{"compound": "(100)-oriented orthorhombic tellurium tetrafluoride surface", "space_group": "P2_12_12_1, orthorhombic", "system": "F termination above F and TeF, from the bulk band edges", "method": "r²SCAN+rVV10", "E_vac − E_CBM [eV]": 3.20}